With RPBE-D3//r2SCAN+rVV10, we obtain for ZrCl4 adsorbed on amorphous Si3N4 with 4.3 NH2 and 4.3 NH per nm² (molecular adsorption, coverage 0.86 nm⁻²) (remark: not checked against measurements; one small patch, and a learned potential made the glass; the surface is metastable, as it has a lower form) an adsorption energy (negative if bound) of -1.86 eV.
With r2SCAN+rVV10, we obtain for the reaction Mo(MeCp)(CO)2(NO) → Mo(MeCp)(CO)(NO)* + CO* (Mo(MeCp)(CO)2(NO) = dicarbonyl(methylcyclopentadienyl)(nitrosyl)molybdenum) on clean cobalt (0001) surface (slab cell with a surface area of 0.84 nm²) (remark: this method missed its lab check on barriers; a higher saddle may lie on the way) an activation energy E_a referenced to the adsorbed state of 0.40 eV and a ΔE_TS (vs. separated reactants) of -2.85 eV.
Calculations on C14 MoBe2 in P63/mmc (r2SCAN structure) with PBEsol yield a product of bulk resistivity and electron mean free path for current along a, with constant mean free path of 17.9 ×10⁻¹⁶ Ω m², a resistivity–mean free path product for transport along c, constant-λ approximation of 11.0 ×10⁻¹⁶ Ω m² and a ρλ (constant λ, from direction-averaged σ) of 14.8 ×10⁻¹⁶ Ω m².
Calculations on a Ga atom (bonded to 4 O; 3.48 Å from the defect) at an O vacancy holding two H (charge 0; as two H on metals; the missing O was bonded to 3 In; nearest metals In at 2.0 Å, In at 2.2 Å, In at 2.3 Å, Ga at 3.0 Å and Zn at 3.1 Å) in amorphous mixed oxide of indium, gallium and zinc in the atomic proportions 4:2:3 with r2SCAN (remark: not checked against measurements; a learned potential made the glass; with the core hole its sign may differ) yield an initial-state gallium 1s core-electron binding energy minus its mean value in the film without defects of -0.01 eV and an initial-state gallium 1s core-electron binding energy minus that of the same atom without the defect of -0.03 eV.
With binary-encounter-Bethe (BEB) theory on Hartree-Fock orbitals with an ωB97M-V threshold, we obtain for gaseous HfF4(OMe2) (name: (dimethyl ether)tetrafluorohafnium) (remark: not checked against measurements; Hartree-Fock's electronic state may differ from DFT's) a σ_ion (total, electron impact, 12 eV) of 0.0156 Å², a σ_ion (total, electron impact, 15 eV) of 0.220 Å², a σ_ion (total, electron impact, 20 eV) of 1.79 Å², a σ_ion (total, electron impact, 30 eV) of 6.04 Å², a σ_ion (total, electron impact, 50 eV) of 10.6 Å² and a σ_ion (total, electron impact, 70 eV) of 12.4 Å².
With detailed balance with unit sticking on rev-vdW-DF2, we obtain for cyclo[CH2CH2CH2CHCH] adsorbed on Ni/Si-terminated NiSi(010) (axes b < a < c) (remark: this method missed its lab check on binding energies) a base-10 logarithm of the desorption rate constant in s⁻¹ at 200 °C of -2.0, a base-10 logarithm of the desorption rate constant in s⁻¹ at 300 °C of 1.5 and a base-10 logarithm of the desorption rate constant in s⁻¹ at 400 °C of 4.0.
Calculations on O3 on a-HfO2 with 6.7 F per nm² (molecular adsorption, coverage 0.84 nm⁻²) with r2SCAN+rVV10 (remark: the gap nearly closes, so it's sensitive to the cell and method; one small patch, and a learned potential made the glass; the surface is metastable, as it has a lower form) yield a net atoms-in-molecules (Bader) charge on the adsorbate of -0.43 e, an adsorbate-induced shift of the vacuum level of 0.18 eV and an absolute value of the Hirshfeld magnetic moment on the adsorbate of 0.51 Bohr magnetons.
With LAK on r2SCAN geometries, we obtain for a Zn atom (bonded to 4 O; 3.42 Å from the defect) at an O vacancy holding one H (charge -1; as H on metal; the missing O was bonded to 1 In, 1 Ga and 2 Zn; nearest metals Ga at 1.9 Å, Zn at 2.1 Å, In at 2.3 Å, Ga at 2.4 Å and Zn at 2.5 Å) in a-InGaZnO4 cooled at a rate of 270 × 10¹² K/s (remark: such values missed their lab check; a learned potential made the glass; metals trap two of the electrons, and in HSE06 such forms are almost never as stable as charge +1) a ⁶⁷Zn quadrupolar coupling constant C_Q of 39.5 MHz.